DFT results

Q: What does r²SCAN give for GaPd4NiAs (P4/mmm, No. 123)?
A: The heat of formation is -0.4 eV atom⁻¹.

Q: What does r²SCAN give for NaTaB2O6 (R-3, No. 148)?
A: The heat of formation is -2.7 eV atom⁻¹.

Q: What does r²SCAN give for Rh3Ti4 (R-3, No. 148)?
A: The heat of formation is -0.7 eV atom⁻¹.

Task: estimate the r²SCAN+rVV10 result for Nb2O3I2Br2 (C2, No. 5).
Answer: heat of formation -1.8 eV atom⁻¹

Task: estimate the r²SCAN result for LuPb2SbO6 (P21/c, No. 14).
Answer: heat of formation -2.1 eV atom⁻¹

Task: estimate the r²SCAN+rVV10 result for MoAs (I41md, No. 109).
Answer: heat of formation -0.3 eV atom⁻¹

Q: What does r²SCAN+D4 give for tetradymite-type Bi2Te2Se (R-3m)?
A: The heat of formation is -0.3 eV atom⁻¹.
Experiment gives Bi2Te2Se (R-3m) a formation enthalpy of -112 kJ/mol.

Q: What does r²SCAN give for YPd2Al3 (P6/mmm)?
A: The heat of formation is -0.9 eV atom⁻¹.

Q: What does r²SCAN give for beta-cristobalite SiO2 (I-42d, No. 122)?
A: The heat of formation is -3.1 eV atom⁻¹.
As measured, SiO2 (phase not stated) has a formation enthalpy of -910.9 kJ/mol (298.15 K, solid).

Task: estimate the GGA-PBEsol result for PtBa3N (Cmcm, No. 63).
Answer: heat of formation -0.5 eV atom⁻¹

Q: What does r²SCAN give for AlReW7Si3 (C2, No. 5)?
A: The heat of formation is -0.1 eV atom⁻¹.

Task: estimate the r²SCAN result for Pt2B (P63/mmc, No. 194).
Answer: heat of formation -0.2 eV atom⁻¹

Task: estimate the r²SCAN+rVV10 result for Na2Ge3P3 (C2/m, No. 12).
Answer: heat of formation -0.3 eV atom⁻¹

Task: estimate the r²SCAN result for Mg4Tl3Ge4 (C2/m).
Answer: heat of formation 0.1 eV atom⁻¹

Task: estimate the r²SCAN result for CdGa3Sb4 (P-43m).
Answer: heat of formation -0.1 eV atom⁻¹

Task: estimate the rev-vdW-DF2 result for BiGeI (R-3m, No. 166).
Answer: heat of formation -0.1 eV atom⁻¹

Task: estimate the r²SCAN result for chalcopyrite CuBSe2.
Answer: heat of formation -0.2 eV atom⁻¹

Q: What does r²SCAN give for ReCdCO6 (P-1, No. 2)?
A: The heat of formation is -1.5 eV atom⁻¹.

Q: What does r²SCAN give for Au5Mg4LiGe5 (I-4, No. 82)?
A: The heat of formation is -0.3 eV atom⁻¹.

Q: What does r²SCAN+rVV10 give for rock-salt CaO (Fm-3m)?
A: The heat of formation is -3.3 eV atom⁻¹.
As measured, it has a formation enthalpy of -635.09 kJ/mol.

Q: What does r²SCAN give for I-WCu2Se4?
A: The heat of formation is -0.4 eV atom⁻¹.

Q: What does r²SCAN give for Tl4TbNa3 (I-4m2, No. 119)?
A: The heat of formation is -0.3 eV atom⁻¹.

Task: estimate the GGA-PBEsol result for LiThCd2 (Fm-3m).
Answer: heat of formation -0.1 eV atom⁻¹

Q: What does r²SCAN give for Ca2Y3As3 (I4/mmm)?
A: The heat of formation is -1.3 eV atom⁻¹.

Q: What does r²SCAN give for RhCaN (P42/mmc, No. 131)?
A: The heat of formation is -0.7 eV atom⁻¹.

Q: What does r²SCAN give for SrCsI3 (Pnma, No. 62)?
A: The heat of formation is -1.9 eV atom⁻¹.

Q: What does GGA-PBEsol give for MgAuGa4 (I4/mcm)?
A: The heat of formation is -0.2 eV atom⁻¹.

Task: estimate the r²SCAN result for Ba2KClF4 (P4/mmm, No. 123).
Answer: heat of formation -3.5 eV atom⁻¹

Task: estimate the r²SCAN result for GaNdBa2O5 (P21, No. 4).
Answer: heat of formation -2.9 eV atom⁻¹

Q: What does r²SCAN give for ordered As2Te1.5S1.5 (P21, No. 4)?
A: The heat of formation is -0.1 eV atom⁻¹.

Q: What does r²SCAN+D4 give for PNCl2 (P3121, No. 152)?
A: The heat of formation is -0.7 eV atom⁻¹.
Experimentally, P3N3Cl6 (Pnma) has a formation enthalpy of -194.1 kcal/mol, or -0.7014 eV/atom (298 K).

Q: What does optB86b-vdW give for GaZnTlSe4 (I-4, No. 82)?
A: The heat of formation is -0.4 eV atom⁻¹.